DFT results

Mo2CaO6 (C2/m, monoclinic) was studied in PET-OMat-S (machine-learned potential) (remark: doubtful: it relaxed to a cell whose proportions differ from the given one's by over 8%), where its shear modulus (Hill average) equals 30.60 GPa, its Young's modulus (Hill average) equals 76.67 GPa, its highest zone-centre vibration of the computed cell equals 867.0 cm⁻¹, its Poisson's ratio (Hill average) equals 0.253, its longitudinal speed of sound in a polycrystal equals 5.121 km/s and its transverse speed of sound in a polycrystal equals 2.945 km/s. Within SevenNet-l3i5 (machine-learned potential), SnAg2MgTe2Se2 (Fmm2, orthorhombic) is found to have a shear modulus (Hill average) of 11.06 GPa, a Young's modulus (Hill average) of 30.29 GPa, a highest zone-centre vibration of the computed cell of 236.6 cm⁻¹, an energy of mixing from MgAg2SnTe4 and MgAg2SnSe4 in the I-42m structure of 13.79 meV/atom, a Poisson's ratio (Hill average) of 0.370 and a longitudinal speed of sound in a polycrystal of 3.234 km/s. Within PET-OMat-S (machine-learned potential), AlSc2Y3N6 (C2/m, monoclinic) is found to have a shear modulus (Hill average) of 109.3 GPa, a Young's modulus (Hill average) of 269.7 GPa, a Poisson's ratio (Hill average) of 0.234, a longitudinal speed of sound in a polycrystal of 7.851 km/s, a transverse speed of sound in a polycrystal of 4.626 km/s and an elastic Debye temperature of 654.6 K. Within PBEsol, MnNa2Br2Cl2 (Pmm2, orthorhombic) is found to have a shear modulus (Hill average) of 10.41 GPa, a Young's modulus (Hill average) of 26.08 GPa, a highest zone-centre vibration of the computed cell of 221.3 cm⁻¹, a largest spin moment on one atom of 4.463 μB, a Poisson's ratio (Hill average) of 0.253 and a longitudinal speed of sound in a polycrystal of 3.234 km/s. Within SevenNet-0 (machine-learned potential), AlNb4C2As (P-6m2, hexagonal) is found to have a shear modulus (Hill average) of 60.47 GPa, a Young's modulus (Hill average) of 162.3 GPa, an elastic constant C11 of 240.2 GPa, an elastic constant C12 of 131.1 GPa, an elastic constant C13 of 131.2 GPa and an elastic constant C33 of 273.9 GPa. In5NP4 (R3m, rhombohedral) was studied in PBEsol, where its shear modulus (Hill average) equals 30.89 GPa, its Young's modulus (Hill average) equals 81.09 GPa, its elastic constant C11 equals 116.3 GPa, its elastic constant C12 equals 50.84 GPa, its elastic constant C13 equals 44.35 GPa and its elastic constant C33 equals 138.6 GPa. Mn3FeCo10 (Pm) was studied in MEAM (force field), where its shear modulus (Hill average) equals 70.26 GPa, its Young's modulus (Hill average) equals 186.8 GPa, its highest zone-centre vibration of the computed cell equals 265.8 cm⁻¹, its energy of mixing from Mn2Co5 and Fe2Co5 in the R-3m structure equals -3.581 meV/atom, its Poisson's ratio (Hill average) equals 0.329 and its longitudinal speed of sound in a polycrystal equals 5.708 km/s. Cu2MnRb2Te4 (C2/m, monoclinic) was studied in PET-OMat-S (machine-learned potential), where its shear modulus (Hill average) equals 9.45 GPa, its Young's modulus (Hill average) equals 24.75 GPa, its Poisson's ratio (Hill average) equals 0.310, its longitudinal speed of sound in a polycrystal equals 2.569 km/s, its transverse speed of sound in a polycrystal equals 1.348 km/s and its elastic Debye temperature equals 143.4 K.